Simulation summary

Compound, Space group, Case, Theory, Remark, Result, lab value
CoPdPt₂, "P4/mmm, No. 123", -, TASK, -, density of states within about 0.2 eV of the Fermi level 0.782 states/eV per atom; mean Fermi velocity 4.893 10⁵ m/s; spin polarisation near the Fermi level -56.51 %; largest spin moment on one atom 2.302 μB, -
CaPt6B2, P6/mmm, -, rMS-RPBEl, -, calculated band gap 0.00 eV, -
NbV2CrN4, Cmmm, -, r²SCAN, -, net magnetic moment 0.73 μB per atom, -
simple cubic Bi, "Pm3̄m, No. 221", -, r²SCAN, -, bulk modulus 51 GPa, "Bi (I, R-3m): bulk modulus 31.5 GPa"
Pu2Pd2In, P4/mbm, -, PET-OMat-S (machine-learned potential), not the ground state, bulk modulus 77 GPa, -
Br₆GaK, "P1, No. 1", -, PBEsol, -, formation energy -1.04 eV per atom, -
Ga₃Ti, "Pm3̄m, No. 221", on the lattice of TiAl3, MACE-MPA-0 (machine-learned potential), -, shear modulus (Hill average) 50.79 GPa; Young's modulus (Hill average) 132.7 GPa; elastic constant C11 180.8 GPa; elastic constant C12 80.58 GPa; elastic constant C44 51.25 GPa; Poisson's ratio (Hill average) 0.306, -
BiLiO₆Si₂, "R3, No. 146", -, CHGNet 0.3.0 (machine-learned potential), -, shear modulus (Hill average) 103.0 GPa; Young's modulus (Hill average) 258.7 GPa; elastic constant C11 354.5 GPa; elastic constant C12 134.3 GPa; elastic constant C13 78.13 GPa; elastic constant C33 313.6 GPa, -
SeTe₂, "P6₃mc, No. 186", started as Cmc21, PET-MAD-S 1.6 (machine-learned potential), doubtful: it includes the strain energy of another functional's geometry, energy relative to the P63mc structure 0.03 meV/atom, -
Ba₂I₆Sr, "P6̄2m, No. 189", -, SevenNet-l3i5 (machine-learned potential), -, elastic constant C44 11.58 GPa; Poisson's ratio (Hill average) 0.374; longitudinal speed of sound in a polycrystal 2.506 km/s; transverse speed of sound in a polycrystal 1.124 km/s; elastic Debye temperature 108.9 K, -
C₆F₈O₄, "P1̄, No. 2", at 6 GPa, rVV10, -, calculated smallest direct gap 3.006 eV, -
Mn4NbPtC2, Immm, -, r²SCAN, -, net magnetic moment 0.68 μB per atom, -
Au₄CaSn₄Sr, "P4mm, No. 99", -, PET-OMat-S (machine-learned potential), -, volume 25.6 Å³ per atom, -
C₄Ga₄LiNa₃, "P6̄m2, No. 187", -, MS2, -, volume 15.1 Å³ per atom, -
Ag₂AsCs₄P, "Amm2, No. 38", -, CAM-B3LYP, -, calculated smallest direct gap 4.131 eV, -
CoPd5, R32, -, MEAM (force field), without LO-TO splitting, highest zone-center phonon frequency 240 cm⁻¹, -
β-HgS, F-43m, +1.5% biaxial strain in the (001) plane, LDA, -, "energy relative to the unstrained cell 1.394 meV/atom; mean in-plane stress, positive in tension 0.621 GPa", -
KLiO₂Zn, "C2/m, No. 12", +2.4% uniaxial strain along [001], r²SCAN, -, volume 12.9 Å³ per atom, -
HfTe, P-6m2, -, LDA, -, formation energy -0.80 eV per atom, -
HfMo₂N₅Ti₂, "R3m, No. 160", -, r2SCAN+SOC, -, density of states within about 0.2 eV of the Fermi level 0.506 states/eV per atom, -
MnRhCoGe, F-43m, -, r2SCAN-L, -, formation energy -0.34 eV per atom, -
Hg₂P₄Sr₃, "C2/m, No. 12", +3% biaxial strain in the (010) plane, PBEsol, -, "energy relative to the unstrained cell 13.02 meV/atom; mean in-plane stress, positive in tension 2.865 GPa", -
Sc3CAs, Cmcm, -, r²SCAN, -, volume 17.3 Å³ per atom, -
AlNb₂Ti, "P4₂/mmc, No. 131", on the lattice of TiNb2Sn, r²SCAN, -, density of states within about 0.2 eV of the Fermi level 1.420 states/eV per atom, -